Simulation summary

Q: What does r²SCAN+rVV10 give for LiBiO₃ (R-3c) (at the lattice parameters of LiNbO₃)?
A: The computed VBM–CBM gap is 1.56 eV.
When unstrained LiBiO3 (Pccn) is measured, the optical gap is 1.8 eV (diffuse reflectance).